DFT results

Within HSE06, KGaPH (P3m1) is found to have a calculated band gap of 2.8 eV. Cd$_{4}$OS$_{3}$ (P$\bar{4}$3m) was studied in HSE06, where its lattice thermal conductivity along a at 300 K by the Boltzmann equation in HSE06 equals 8.14 W/(m K), its lattice thermal conductivity along b at 300 K by the Boltzmann equation in HSE06 equals 8.14 W/(m K), its lattice thermal conductivity along c at 300 K by the Boltzmann equation in HSE06 equals 8.14 W/(m K), its free path beyond which half of the heat is carried at 300 K by the Boltzmann equation in HSE06 equals 108.9 nm, its mean lattice thermal conductivity with one isotope of each element at 300 K by the Boltzmann equation in HSE06 equals 8.40 W/(m K) and its share of the heat-carrying phonons' scattering that is by four-phonon collisions at 300 K by the Boltzmann equation in HSE06 equals 23.5 %. Ge$_{2}$SiAs$_{3}$ (P$\bar{3}$m1) was studied in anisotropic Eliashberg theory in PBEsol, where its superconducting temperature by anisotropic Eliashberg theory equals 6.0 K. Ho$_{6}$BiO$_{12}$ (R$\bar{3}$) was studied in r2SCAN (remark: 4f moments left out), where its largest atomic moment equals 0.16 μB, its magnetisation equals 0.04 T, its size of the spin polarisation at Fermi level equals 100 % and its lead of parallel spins over the best other order equals 14 meV per magnetic atom. Al$_{4}$TiO$_{8}$ (C2/m) was studied in r2SCAN, where its volume equals 10 Å³/atom. Within r²SCAN+rVV10, PbSb2Te4 (R-3m) is found to have a lattice thermal conductivity along a at 300 K by the Boltzmann equation in r2SCAN of 1.31 W/(m K), a lattice thermal conductivity along b at 300 K by the Boltzmann equation in r2SCAN of 1.31 W/(m K), a lattice thermal conductivity along c at 300 K by the Boltzmann equation in r2SCAN of 0.56 W/(m K), a free path beyond which half of the heat is carried at 300 K by the Boltzmann equation in r2SCAN of 8.9 nm, a mean lattice thermal conductivity with one isotope of each element at 300 K by the Boltzmann equation in r2SCAN of 1.06 W/(m K) and a share of the heat-carrying phonons' scattering that is by four-phonon collisions at 300 K by the Boltzmann equation in r2SCAN of 11.0 %. Within r2SCAN, the (101) surface of perovskite SrIrO3 (Pnma) is found to have a surface energy of 1.3 J/m2. CaNi2Si (P63/mmc) was studied in phonons alone in r²SCAN, at 300 K, where its mean free path of electrons at 300 K equals 9.2 nm and its phonon-limited resistivity at 300 K in r2SCAN, with any correction for spin-orbit coupling equals 11.62 μΩ cm. ZrTa2C3 (Immm) was studied in r²SCAN, for the best-conducting or the mean polarisation (remark: above a zero of ε1 at 2.21 eV that is too damped to count), where its energy of the lowest plasmon for the best-conducting or the mean polarisation equals 22.52 eV. ThSe (thorium monoselenide) (Fm$\bar{3}$m) was studied in PBEsol, harmonic, where its lowest optical phonon at Γ (negative if imaginary) by PBEsol equals 197 cm⁻¹, its highest phonon at Γ without the LO shift by PBEsol equals 197 cm⁻¹, its lowest phonon among the waves that double the cell (negative if imaginary) by PBEsol equals 27 cm⁻¹, its most imaginary phonon (negative, or 0 if there is none) by PBEsol equals 0 cm⁻¹, its top of the phonon spectrum by PBEsol equals 200 cm⁻¹ and its mean phonon frequency by PBEsol equals 132 cm⁻¹. Within HSE06 with spin-orbit coupling where it matters, at 300 K, Sn$_{3}$WO$_{6}$ (C2/c) is found to have a density-of-states mass of the holes in HSE06 of 7.62 mₑ. HfTiCN (R3m) was studied in Eliashberg theory (on r²SCAN's linear response, with PBEsol's spin-orbit correction), where its coherence length without defects equals 324 nm, its product of λ and the phonons' mean square energy in r2SCAN, with any correction for spin-orbit coupling equals 1071 meV² and its logarithmic mean energy of the phonons that couple in r2SCAN, with any correction for spin-orbit coupling equals 36.2 meV. Within r²SCANh, Ga$_{4}$SnO$_{8}$ (C2/m) (remark: without LO-TO splitting) is found to have a top optical phonon of 794 cm-1. Sn$_{6}$SiO$_{8}$ (P6$_{3}$mc) was studied in r²SCAN+rVV10, where its density equals 5.38 g/cm³, its energy above competing phases equals 56 meV/atom and its cohesive energy equals 4.95 eV/atom. Within r2SCAN, the (110) surface plane of Sc$_{2}$RuIr (Fm$\bar{3}$m) is found to have a work function of 4.1 eV. The (20$\bar{2}$3) surface plane of Zr$_{4}$GeC$_{3}$ (P6$_{3}$/mmc) was studied in r2SCAN, where its surface energy equals 2.3 J/m2. NdScI$_{3}$ (C2/m) was studied in r²SCAN+rVV10, where its lattice thermal conductivity in its best direction at 300 K by the Boltzmann equation in r2SCAN equals 3.43 W/(m K). Within r2SCAN, the (100) surface plane of AlSiCN (Pca2$_{1}$) is found to have a surface energy of 2.5 J/m2. Within PBEsol, with the gap widened to HSE06's, wurtzite beryllium oxide (P6$_{3}$mc) is found to have an electronic permittivity with the gap widened to HSE06's of 2.9 and a static permittivity with the gap widened to HSE06's of 7.0. Within r2SCAN, DyNiAl (P$\bar{6}$2m) is found to have a ratio of the second-greatest to the greatest of the three principal plasma energies of 0.57, a share of sunlight that a flat surface absorbs of 41 %, a transmittance of daylight through a film 10 nm thick of 21 %, a plasmonic quality −ε1/ε2 at 633 nm of 0.00, a reflectance at 633 nm of 52 % and a contrast of the reflectance between polarisations at 633 nm of 5 points. Mn$_{3}$WO$_{6}$ (R$\bar{3}$) was studied in HSE06, where its calculated least direct gap equals 2.75 eV. tungstenite (tungsten disulfide) (P6$_{3}$/mmc) (carriers: both) was studied in PBEsol, with HSE06's band energies, where its acoustic phonons' share of the electrons' resistance, to the nearest 5% equals 25 %, its electrons' density-of-states mass on HSE06's bands equals 1.80 mₑ, its hole mobility from full matrix elements, along the best axis equals 820 cm²/(V s), its hole mobility in the basal plane, where the crystal is tetragonal, trigonal or hexagonal equals 820 cm²/(V s), its hole mobility along c, where the crystal is tetragonal, trigonal or hexagonal equals 430 cm²/(V s) and its weighted hole mobility, the mobility times the density-of-states mass to the power 3/2 equals 340 cm²/(V s). Within Boltzmann equation in r²SCAN+rVV10, with In's mass set to 27, ordered In$_{0.125}$Al$_{0.875}$As (F$\bar{4}$3m) (temperature: 300, mass of: In, mass: 27.0) is found to have a mean lattice thermal conductivity at 300 K by the Boltzmann equation in r2SCAN, with one element's mass changed of 60.65 W/(m K), a lattice thermal conductivity in its best direction at 300 K by the Boltzmann equation in r2SCAN, with one element's mass changed of 60.65 W/(m K), a lattice thermal conductivity in its worst direction at 300 K by the Boltzmann equation in r2SCAN, with one element's mass changed of 60.65 W/(m K), a ratio of the best direction's lattice thermal conductivity to the worst's at 300 K by the Boltzmann equation in r2SCAN, with one element's mass changed of 1.00, a mean lattice thermal conductivity with one isotope of each element at 300 K by the Boltzmann equation in r2SCAN, with one element's mass changed of 60.70 W/(m K) and a mean width of the phonons, as a share of their frequency, at 300 K by the Boltzmann equation in r2SCAN, with one element's mass changed of 0.27 %. Sr$_{2}$Pd$_{7}$ZnP$_{3}$ (I$\bar{4}$m2) was studied in r2SCAN, where its net moment equals 0.0 μB/atom. TlBr$_{2}$ (Pnna) was studied in strained cells' stresses (r²SCAN+rVV10), where its longitudinal modulus, as AMSET was given it equals 24 GPa. MnCr(PO$_{4}$)$_{2}$ (P2$_{1}$/m) was studied in r²SCAN, with a whole hole, where its cross-section at the first peak of the P K edge with a whole hole equals 0.751 Mb, its first peak of the P K edge with a whole hole equals 2152.52 eV, its first inflection of the P K edge with a whole hole equals 2151.6 eV and its tallest peak of the P K edge with a whole hole equals 2152.5 eV. Sr$_{2}$SnBi$_{2}$ (Cmc2$_{1}$) (start: r²SCAN) was studied in G0W0@r²SCAN, where its lifetime of electrons at 2 eV by G0W0 equals 18.2 fs, its inelastic mean free path of electrons at 2 eV by G0W0 equals 6.1 nm, its lifetime of holes at 2 eV by G0W0 equals 14.2 fs, its inelastic mean free path of holes at 2 eV by G0W0 equals 3.8 nm and its inelastic mean free path of electrons at 5 eV by G0W0 equals 0.83 nm. Within Boltzmann equation in r²SCAN+rVV10, BaCaSn (Pnma) is found to have a share of the lattice thermal conductivity that is tunnelling between modes at 300 K by the Boltzmann equation in r2SCAN of 4.22 %, a ratio of the best direction's lattice thermal conductivity to the worst's at 300 K by the Boltzmann equation in r2SCAN of 1.21, a lattice thermal conductivity in its worst direction at 300 K by the Boltzmann equation in r2SCAN of 1.63 W/(m K), a mean width of the phonons, as a share of their frequency, at 300 K by the Boltzmann equation in r2SCAN of 1.28 % and a mean lattice thermal conductivity at 300 K by the Boltzmann equation in r2SCAN of 1.76 W/(m K). Within HSE06, CaSc$_{2}$O$_{4}$ (calcium scandate) (Cmce) is found to have a net moment of 0.0 μB/atom. LiBeAs (P4/nmm) (temperature: 300) was studied in Boltzmann equation in the hybrid HSE06, where its mean lattice thermal conductivity at 300 K by the Boltzmann equation in HSE06 equals 8.81 W/(m K), its lattice thermal conductivity in its worst direction at 300 K by the Boltzmann equation in HSE06 equals 5.11 W/(m K), its ratio of the best direction's lattice thermal conductivity to the worst's at 300 K by the Boltzmann equation in HSE06 equals 2.08, its mean width of the phonons, as a share of their frequency, at 300 K by the Boltzmann equation in HSE06 equals 2.82 % and its share of the lattice thermal conductivity that is tunnelling between modes at 300 K by the Boltzmann equation in HSE06 equals 1.76 %. Within r²SCAN+rVV10, Al$_{2}$Si$_{2}$O$_{7}$ (C2/c) is found to have a lattice thermal conductivity in its best direction at 300 K by the Boltzmann equation in r2SCAN of 24.01 W/(m K). CuWO3F2 (P21/m) was studied in r²SCAN+U, where its volume equals 13 Å³/atom.